Computed values

rSCAN gives indium substituting for molybdenum (In_Mo) (next to 4 S and 2 Se) in a sheet of Mo₂SeS₃ (25% In) a work function of 5.67 eV. rev-vdW-DF2 predicts that an atomically thin sheet of NbWSe₄ (C2/m) (2 layers) has a work function of 5.54 eV. DFT-PBE gives a (001)-oriented slab of Fe₂Co (about 12 Å thick ({110} on the underlying cubic axes), with Mo for the outermost Fe) a work function of 5.39 eV. DFT-PBE gives an atomically thin sheet of HfZrSe₂Te₂ (Pm) (1 layer) a work function of 4.81 eV. DFT-PBE gives MoGeSi(100) (I4mm) (4.9 Å film) a work function of 4.75 eV. DFT-PBE gives the (001) surface of TiGeSi (C2/c) (4.4 Å film) a work function of 3.83 eV. DFT-PBE gives IrCo₃(110) (Cmc2₁) (13.1 Å film) a work function of 4.77 eV. DFT-PBEsol gives YNbPd(110) (I4mm) (6.8 Å film) a work function of 3.36 eV. MS2 predicts that an atomically thin sheet of FeS (P4/nmm) (3 layers) (remark: doubtful) has a work function of 4.87 eV. DFT-r2SCAN predicts that TiNbCu₂(110) (P4mm) (8.8 Å film) has a work function of 4.37 eV. PBE+D3(BJ) gives AgCu₂AuSn₂(100) (I4mm) (8.2 Å film) a work function of 4.39 eV. DFT-PBEsol predicts that Ir₄ZnAlB₄(110) (C2/m) (11.3 Å film) has a work function of 4.95 eV. rev-vdW-DF2 gives an atomically thin sheet of PdTaNbS₆ (Cm) (1 layer) a work function of 5.78 eV. DFT-PBEsol gives IrPtGeSi(110) (Pmc2₁) (9.3 Å film) a work function of 4.71 eV. DFT-r2SCAN predicts that a (11-20) film of MoB2 (about 11 Å thick, with Nb for the outermost Mo) has a work function of 4.75 eV. DFT-PBEsol predicts that CoAl₂(001) (I4/mmm) (8.3 Å film) has a work function of 3.38 eV.